DFT results

| formula | case | theory | remark | log10 of the pre-exponential factor for the reaction from the adsorbed state in s⁻¹ at 250 °C | log10 of the forward rate constant from the adsorbed state (s⁻¹) at 250 °C |
|---|---|---|---|---|---|
| beta-Si3N4 (0001) with 6.0 OH and 6.0 NH groups per nm² | reaction Ru(acac)2(CO)2 → Ru(acac)2(CO)* + CO (Ru(acac)2(CO)2 = bis(acetylacetonato)dicarbonylruthenium), 1.50 nm² supercell, gas pressure 10 Pa | transition-state theory on r²SCAN+rVV10 | this method missed its lab check on sticking probabilities; a lower path may exist; the saddle may be that of another motion; the slab has a lower form; with estimated vibrations | 13.2 | -7.3 |